First-principles data

Task: estimate the r²SCAN with semicore states result for an O atom (bonded to 1 In and 2 Ga at 1.85 to 2.22 Å) in amorphous 1:4:1 indium-gallium-zinc oxide (quenched, defect-free, sample ID 1) (remark: such values missed their lab check; a learned potential made the glass).
Answer: ¹⁷O QCC (C_Q) 4.84 MHz

Task: estimate the r²SCAN+rVV10 result for a surface Ti atom (bonded to 8 Si, and to S of the adsorbate; level with the adsorbate-free surface's top heavy atom) beside intact adsorbed EtSH on clean (001) face of TiSi2 in the C54 structure (at a coverage of 0.64/nm²) (remark: the thin slab distorts; the surface is metastable, as it has a lower form).
Answer: smallest bond length d(Ti–Si) 2.56 Å, d_max(Ti–Si) 2.88 Å and d(Ti–S_ads) 2.56 Å

Q: What does non-spin-polarized r²SCAN+rVV10//rev-vdW-DF2 give for the reaction CH2OH* → CH2* + OH* on ε-TaN(10-11) (remark: the same calculation in rev-vdW-DF2 missed its lab check; these minima needn't be the lowest)?
A: The ΔE‡_fwd relative to the local minimum adjoining the TS on the reactant side is 0.461 eV and the barrier of the reverse reaction from the nearest minimum on the product side of the transition state is 1.317 eV.

Task: estimate the r²SCAN ΔSCF result for a hydroxyl's O at interstitial H (charge -1; with two electrons trapped on metals) in amorphous InGaZnO4 (remark: a learned potential made the glass; without the cell's charged background, about 0.2 eV higher per unit of positive charge; some sites may ionize in a larger cell; some sites aren't minima in HSE06; most sites include a lasting rearrangement of the glass; most sites are probably less stable than at charge +1).
Answer: mean O 1s core-level binding-energy shift over 63 sites (relative to the O mean in the defect-free film) 1.09 eV, XPS binding-energy shift of O 1s from the oxygen average in the defect-free film (lowest value among 63 sites) 0.00 eV, maximum ΔEB(O 1s) over 63 sites, referenced to the mean for O in the defect-free film 2.18 eV, avg. ΔBE(O 1s) (4 sites bonded to 2 Ga, vs. mean O BE of the defect-free film) 1.46 eV, mean O 1s binding-energy shift of the 3 sites coordinated by 2 Ga and 1 Zn, referenced to the mean for O in the defect-free film 1.04 eV and mean O 1s binding-energy shift of the 7 sites coordinated by 1 Ga and 1 Zn, referenced to the mean for O in the defect-free film 0.83 eV